When the (11-20) surface of CsAcS2 (R3m) (4.4 Å film) is calculated with r2SCAN, the electron affinity is 1.56 eV.

When tetragonal SrAuCuSi2 (I-4m2) is calculated with PBEsol, the volume is 18.1 Å³/atom.

When the (100) surface of CrCu8 (I4/mmm) (7.6 Å film) is calculated with HISS (remark: doubtful), the density of states within about 0.2 eV of the Fermi level is 0.285 states/eV per atom and the spin polarisation near the Fermi level is -8.71 %.

We ran HSE06 on the (11-20) surface of KCd2Zn2As3 (R-3m) (8.4 Å film) and found that its mean distance to the nearest neighbour is 2.619 Å, its distance between the film's outermost nuclei is 6.962 Å and its shortest distance between two atoms is 2.364 Å.

We ran r²SCAN+rVV10 on the (10-10) rhombohedral LaRh2NiGa4 surface (R-3m) (6.0 Å thick film) and found that its work function is 4.06 eV.

When monoclinic SnGe3SeSTe2 (Pm) is calculated with PBEsol, the mean distance from Se to its 6 nearest neighbours is 2.848 Å and the mean distance from S to its 6 nearest neighbours is 2.825 Å.

We ran BEEF-vdW on monoclinic Si8C5Ge3 (Cm) and found that its density of states within about 0.4 eV of the Fermi level is 0.118 states/eV per atom.

We ran PBEsol on the (100) surface of Al4PAs2Sb (I-42m) (14.4 Å film) and found that its electron affinity is 4.78 eV.

We ran r2SCAN on cubic V2MnNi3Ga2 (Pn-3m) (remark: doubtful: a missing or small moment may come from starting with too little spin, or none) and found that its formation energy is -0.26 eV/atom.

We ran BEEF-vdW on a neutral Ni vacancy (next to 4 Co, 2 Fe, 4 Ni and 2 Pd) in FeCo2PdNi4 (P-4m2) (32-atom cell) and found that its density of states within about 0.4 eV of the Fermi level is 1.117 states/eV per atom, its spin polarisation near the Fermi level is -66.96 %, its net spin moment of the cell is 35.24 μB and its largest spin moment on one atom is 2.766 μB.

When Pd3NiGe8 (C2) is calculated with PBEsol, the calculated band gap is 0.00 eV.

We ran r2SCAN on trigonal SrRuAlO6 (P312) (remark: without LO-TO splitting) and found that its highest zone-center phonon is 746 cm-1.

When InGa3P2Sb2 (C2) is calculated with PBEsol, the bulk modulus is 63 GPa.

We ran r2SCAN on the (100) surface of Ir4Co5 (I4/mmm) (7.7 Å film) and found that its mean distance to the nearest neighbour is 2.458 Å, its distance between the film's outermost nuclei is 6.361 Å and its shortest distance between two atoms is 2.316 Å.

When In2AlGaO6 (Cm) is calculated with r²SCAN+D3(BJ), the formation energy is -2.23 eV/atom.

When the (010) orthorhombic MgCdO2 surface (Pmmn) (9.0 Å thick film) is calculated with HSE06, the calculated band gap is 2.75 eV.